Computed values

Within r2SCANh, PbMnO₃ (lead manganite) [P4mm] is found to have a magnetic moment per atom of 0.6 μB/atom. LiAlB₄H₁₆ [I4̄] was studied in r2SCAN+rVV10, where its magnetic moment per atom equals 0.0 μB/atom. Within r2SCAN+U, GaCrVO4 [Imma] is found to have a magnetic moment per atom of 0.0 μB/atom. Within DFT (r2SCAN), Al₂OC₂N₄ [P6₃/mmc] is found to have a magnetic moment per atom of 0.0 μB/atom. As measured, ReMnSr2O6 (double perovskite, P21/c) has a saturation moment per atom of 0.28 μB (4.2 K, at 5 T). ReMnSr₂O₆ [C2/m] was studied in DFT (r2SCAN), where its magnetic moment per atom equals 0.0 μB/atom. Within r2SCAN+U, Mn2Cr5O12 [P-1] (remark: the magnetic order is undecided) is found to have a magnetic moment per atom of 0.9 μB/atom. La2CrN4 [P21/m] was studied in r2SCAN+rVV10, where its magnetic moment per atom equals 0.0 μB/atom. brownmillerite Fe₂Sr₂O₅ [Ima2] was studied in DFT (r2SCAN), where its magnetic moment per atom equals 0.0 μB/atom. Within DFT (r2SCAN), Al₂RhLa [Cmcm] is found to have a magnetic moment per atom of 0.0 μB/atom. MnBeZn₂Te₄ [I4̄2m] was studied in r2SCAN+rVV10, where its magnetic moment per atom equals 0.0 μB/atom. Within r2SCAN+rVV10, NbReO6 [P21/m] is found to have a magnetic moment per atom of 0.0 μB/atom. Fe₃Mn₃O₈ [R3̄m] was studied in DFT (r2SCAN), where its magnetic moment per atom equals 0.6 μB/atom. Cu₃TaTe₄ (copper tantalum telluride) [P4̄3m] was studied in DFT (r2SCAN), where its magnetic moment per atom equals 0.0 μB/atom. ZnPd₂Zr [P6₃/mmc] was studied in DFT (PBEsol), where its magnetic moment per atom equals 0.0 μB/atom. Within DFT (PBE), spinel cadmium indate is found to have a magnetic moment per atom of 0.0 μB/atom. TlAuS2 [Pmmm] was studied in DFT (r2SCAN), where its magnetic moment per atom equals 0.0 μB/atom. PtCs₂Kr [Fm3̄m] was studied in r2SCAN+rVV10, where its magnetic moment per atom equals 0.0 μB/atom. Within DFT (r2SCAN), Dy2SiTe [P63/mmc] (remark: 4f moments left out) is found to have a magnetic moment per atom of 0.0 μB/atom. CuMo₄As₄ [I4/m] was studied in DFT (r2SCAN), where its magnetic moment per atom equals 0.0 μB/atom. Within DFT (PBE), Pt₄IrFe₂Mn₃ [P4/mmm] is found to have a magnetic moment per atom of 0.0 μB/atom. Within r2SCAN+U, MnFe2TcO6 [P-1] is found to have a magnetic moment per atom of 0.2 μB/atom. Within r2SCAN+rVV10, SnPbS₂ [Pmc2₁] is found to have a magnetic moment per atom of 0.0 μB/atom. Within DFT (r2SCAN), HfNiS₂ [P2₁/m] is found to have a magnetic moment per atom of 0.0 μB/atom. PdRb₂TeO₅ [P2₁/m] was studied in DFT (PBE), where its magnetic moment per atom equals 0.0 μB/atom.